crystal, space group, theory, result
La8Zn2Al, C2/m, r2SCAN, imaginary part of the interband dielectric function at 0.5 eV 96; imaginary part of the interband dielectric function at 0.75 eV 69; imaginary part of the interband dielectric function at 1 eV 53; imaginary part of the interband dielectric function at 1.25 eV 43; imaginary part of the interband dielectric function at 1.5 eV 34; imaginary part of the interband dielectric function at 2 eV 24
Fr3Ag3Bi2, R-3m, r2SCAN+rVV10, VB1–VB2 splitting 0.12 eV
Ta2FeCo, Amm2, r2SCAN, imaginary part of the interband dielectric function at 0.5 eV 51; imaginary part of the interband dielectric function at 0.75 eV 36; imaginary part of the interband dielectric function at 1 eV 39; imaginary part of the interband dielectric function at 1.25 eV 36; imaginary part of the interband dielectric function at 1.5 eV 33; imaginary part of the interband dielectric function at 2 eV 29
YSc2Mg, P4mm, r2SCAN, spectral width of the hyperbolic regime 0.00 eV; mean imaginary dielectric constant ε₂ due to interband transitions at wavelengths of 800 to 2500 nm 34